Computed values

crystal	space group	theory	result
Li$_2$AgNpCl$_8$	P$\bar{1}$, triclinic	r2SCAN+U	electrons per atom (filled shells, Ag 4d) 9.5; band centre from the valence band top (filled shells, Ag 4d) -3.15 eV; electrons per atom (filled shells, Np 6d) 2.1; electrons per atom (filled shells, Np 5f) 3.8; band centre from the valence band top (filled shells, Np 5f) -1.26 eV; electrons per atom (filled shells, Cl 3p) 5.4
CeScSe3	Cmcm	r2SCAN meta-GGA	electrons per atom (filled shells, Ce 5d) 1.8; electrons per atom (filled shells, Ce 4f) 1.2; band centre from the valence band top (filled shells, Ce 4f) -0.36 eV; electrons per atom (filled shells, Sc 3d) 1.6; electrons per atom (filled shells, Se 4p) 4.7; band centre from the valence band top (filled shells, Se 4p) -2.90 eV
La$_7$ReBr$_{12}$	R$\bar{3}$, rhombohedral	r2SCAN+rVV10	electrons per atom (filled shells, La 5d) 1.8; band centre from the Fermi level (filled shells, La 5d) -3.47 eV; electrons per atom (filled shells, La 4f) 0.2; band centre from the Fermi level (filled shells, La 4f) -2.85 eV; electrons per atom (filled shells, Re 5d) 6.0; band centre from the Fermi level (filled shells, Re 5d) -1.92 eV
Mg$_6$ZnGa	Amm2, orthorhombic	r2SCAN meta-GGA	electrons per atom (filled shells, Zn 3d) 10; band centre from the Fermi level (filled shells, Zn 3d) -7.46 eV; electrons per atom (filled shells, Ga 4s) 1.8; band centre from the Fermi level (filled shells, Ga 4s) -6.15 eV; electrons per atom (filled shells, Ga 4p) 3.5; band centre from the Fermi level (filled shells, Ga 4p) -2.79 eV
Ni3AuN (nickel gold nitride)	Cmmm	r2SCAN meta-GGA	electrons per atom (filled shells, Ni 3d) 8.7; band centre from the Fermi level (filled shells, Ni 3d) -1.73 eV; electrons per atom (filled shells, Au 5d) 9.7; band centre from the Fermi level (filled shells, Au 5d) -4.50 eV; electrons per atom (filled shells, N 2p) 4.3; band centre from the Fermi level (filled shells, N 2p) -6.68 eV
KTl2PuCl6	P21/c	r2SCAN+U	electrons per atom (filled shells, K 3p) 6.0; band centre from the valence band top (filled shells, K 3p) -12.79 eV; electrons per atom (filled shells, Tl 6s) 1.9; band centre from the valence band top (filled shells, Tl 6s) -3.90 eV; electrons per atom (filled shells, Tl 6p) 0.6; electrons per atom (filled shells, Pu 6d) 1.8
Na$_6$O(AsO$_4$)Br	F$\bar{4}$3m, cubic	r2SCAN meta-GGA	electrons per atom (filled shells, As 4s) 0.5; band centre from the valence band top (filled shells, As 4s) -8.82 eV; electrons per atom (filled shells, As 4p) 1.2; band centre from the valence band top (filled shells, As 4p) -5.32 eV; electrons per atom (filled shells, O 2p) 5.2; band centre from the valence band top (filled shells, O 2p) -2.44 eV
Ag2Mo3Te3O16	C2	r2SCAN meta-GGA	electrons per atom (filled shells, Te 5p) 1.8; band centre from the valence band top (filled shells, Te 5p) -4.99 eV; electrons per atom (filled shells, O 2p) 4.8; band centre from the valence band top (filled shells, O 2p) -3.45 eV
LiEuP$_4$O$_{12}$	C2/c, monoclinic	r2SCAN meta-GGA	electrons per atom (filled shells, Eu 5d) 1.1; band centre from the valence band top (filled shells, Eu 5d) -3.36 eV; electrons per atom (filled shells, Eu 4f) 6.1; band centre from the valence band top (filled shells, Eu 4f) -0.71 eV; electrons per atom (filled shells, P 3p) 1.1; band centre from the valence band top (filled shells, P 3p) -5.57 eV
Ni$_3$As	I$\bar{4}$, tetragonal	r2SCAN meta-GGA	electrons per atom (filled shells, Ni 3d) 8.9; band centre from the Fermi level (filled shells, Ni 3d) -1.93 eV; electrons per atom (filled shells, As 4s) 1.6; band centre from the Fermi level (filled shells, As 4s) -13.00 eV; electrons per atom (filled shells, As 4p) 3.8; band centre from the Fermi level (filled shells, As 4p) -5.66 eV
Cs$_4$P$_3$	Cmcm, orthorhombic	r2SCAN+rVV10	electrons per atom (filled shells, Cs 5p) 5.9; band centre from the valence band top (filled shells, Cs 5p) -10.09 eV; electrons per atom (filled shells, P 3p) 4.1; band centre from the valence band top (filled shells, P 3p) -2.22 eV
Ba$_2$IrPdZn$_6$	Fm$\bar{3}$m, cubic	r2SCAN meta-GGA	electrons per atom (filled shells, Ba 5p) 6.0; band centre from the Fermi level (filled shells, Ba 5p) -14.23 eV; electrons per atom (filled shells, Ir 5d) 8.7; band centre from the Fermi level (filled shells, Ir 5d) -2.64 eV; electrons per atom (filled shells, Pd 4d) 9.6; band centre from the Fermi level (filled shells, Pd 4d) -3.49 eV
InGa$_2$As$_3$	Cc, monoclinic	r2SCAN+rVV10	electrons per atom (filled shells, In 5s) 1.0; band centre from the valence band top (filled shells, In 5s) -5.90 eV; electrons per atom (filled shells, In 5p) 1.7; electrons per atom (filled shells, Ga 4s) 1.1; band centre from the valence band top (filled shells, Ga 4s) -7.03 eV; electrons per atom (filled shells, Ga 4p) 1.8
C$_6$H$_4$N$_4$O$_2$Zn	P2$_1$2$_1$2$_1$, orthorhombic	r2SCAN+rVV10	electrons per atom (filled shells, N 2p) 3.4; band centre from the valence band top (filled shells, N 2p) -4.50 eV; electrons per atom (filled shells, H 1s) 0.7; band centre from the valence band top (filled shells, H 1s) -5.94 eV
BN	Fmm2, orthorhombic	r2SCAN+rVV10	electrons per atom (filled shells, B 2p) 1.3; band centre from the valence band top (filled shells, B 2p) -4.50 eV; electrons per atom (filled shells, N 2p) 4.2; band centre from the valence band top (filled shells, N 2p) -4.46 eV
GaV2O6	P42nm	r2SCAN+U	electrons per atom (filled shells, Ga 4s) 0.5; band centre from the valence band top (filled shells, Ga 4s) -6.79 eV; electrons per atom (filled shells, Ga 4p) 0.7; band centre from the valence band top (filled shells, Ga 4p) -4.99 eV; electrons per atom (filled shells, V 3d) 2.8; band centre from the valence band top (filled shells, V 3d) -3.84 eV
Ta$_4$Rh$_5$Ga	Pmmm, orthorhombic	r2SCAN meta-GGA	electrons per atom (filled shells, Ta 5d) 3.8; band centre from the Fermi level (filled shells, Ta 5d) -2.82 eV; electrons per atom (filled shells, Rh 4d) 8.2; band centre from the Fermi level (filled shells, Rh 4d) -3.20 eV; electrons per atom (filled shells, Ga 4s) 1.1; band centre from the Fermi level (filled shells, Ga 4s) -7.43 eV
ordered FeGe$_{0.5}$Si$_{0.5}$	P4/mmm, tetragonal	r2SCAN meta-GGA	electrons per atom (filled shells, Si 3p) 2.8; band centre from the Fermi level (filled shells, Si 3p) -5.80 eV
Rb2NpI2Br4	I4/mmm	r2SCAN+U	electrons per atom (filled shells, Rb 4p) 6.0; band centre from the valence band top (filled shells, Rb 4p) -9.94 eV; electrons per atom (filled shells, Np 6d) 2.3; electrons per atom (filled shells, Np 5f) 3.9; band centre from the valence band top (filled shells, Np 5f) -1.03 eV; electrons per atom (filled shells, I 5p) 5.4
RbLuSe$_2$	R$\bar{3}$m, rhombohedral	r2SCAN+rVV10	electrons per atom (filled shells, Rb 4p) 6.0; band centre from the valence band top (filled shells, Rb 4p) -10.73 eV; electrons per atom (filled shells, Lu 5d) 1.8; electrons per atom (filled shells, Lu 4f) 14; band centre from the valence band top (filled shells, Lu 4f) -4.17 eV; electrons per atom (filled shells, Se 4p) 4.9
LaScAl$_2$	P4/mmm, tetragonal	r2SCAN meta-GGA	electrons per atom (filled shells, Al 3p) 2.2; band centre from the Fermi level (filled shells, Al 3p) -2.14 eV
LiFePO$_4$	Pnma, orthorhombic	r2SCAN+U	electrons per atom (filled shells, Fe 3d) 6.2; band centre from the valence band top (filled shells, Fe 3d) -3.21 eV; electrons per atom (filled shells, P 3p) 1.1; band centre from the valence band top (filled shells, P 3p) -6.48 eV; electrons per atom (filled shells, O 2p) 5.1; band centre from the valence band top (filled shells, O 2p) -4.25 eV
Sr$_2$NpTiO$_6$	C2/m, monoclinic	r2SCAN+U	electrons per atom (filled shells, O 2p) 5.0; band centre from the valence band top (filled shells, O 2p) -3.31 eV
C8H8Cu3Na2O16	P-1	r2SCAN+U+rVV10	electrons per atom (filled shells, Cu 3d) 9.2; band centre from the valence band top (filled shells, Cu 3d) -3.58 eV; electrons per atom (filled shells, H 1s) 0.8; band centre from the valence band top (filled shells, H 1s) -6.09 eV; electrons per atom (filled shells, C 2p) 2.0; band centre from the valence band top (filled shells, C 2p) -6.50 eV